Computed values

When HgCdSeTe (space group P-4m2) (Pmm2 order with 33% unlike pairs) is calculated with Stillinger-Weber (force field), the energy per atom referenced to the P-4m2 atomic arrangement is -0.399 meV atom⁻¹.
We ran HSE06 hybrid DFT on ordered NiS0.5Se0.5 (space group P42/mcm) (remark: doubtful: it includes the strain energy of another functional's geometry) and found that its energy per atom referenced to the P-4m2 atomic arrangement is -4.277 meV atom⁻¹.
We ran DFT (PBEsol) on Cs2BaCdAs2 (space group Pccm) and found that its energy per atom referenced to the P-4m2 atomic arrangement is -4.188 meV atom⁻¹.
We ran HSE06 hybrid DFT on ordered InP0.25As0.25Sb0.5 (space group Pmm2) (remark: doubtful: it includes the strain energy of another functional's geometry) and found that its energy per atom referenced to the P-4m2 atomic arrangement is -5.861 meV atom⁻¹.
We ran rev-vdW-DF2 on Ti2RhNiAg2Al2 (space group P4mm) (remark: doubtful: it includes the strain energy of another functional's geometry) and found that its energy per atom referenced to the P-4m2 atomic arrangement is 60.63 meV atom⁻¹.
When the Pt-Ni-Al compound Pt2NiAl3 (space group Ibam) is calculated with TM (remark: doubtful: it includes the strain energy of another functional's geometry), the energy per atom referenced to the P-4m2 atomic arrangement is 11.72 meV atom⁻¹.
We ran PBE0 on In4BiAs2Sb (space group C2) (remark: doubtful: it includes the strain energy of another functional's geometry) and found that its energy per atom referenced to the P-4m2 atomic arrangement is 1.224 meV atom⁻¹.
When BAlPSb (space group Fmm2) is calculated with WC (remark: doubtful: it includes the strain energy of another functional's geometry), the energy per atom referenced to the P-4m2 atomic arrangement is -17.49 meV atom⁻¹.
When CuInSe2 (copper indium selenide) (space group Ima2) (atomic ordering with C2 symmetry) is calculated with r2SCAN meta-GGA, the energy per atom referenced to the P-4m2 atomic arrangement is 29.14 meV atom⁻¹.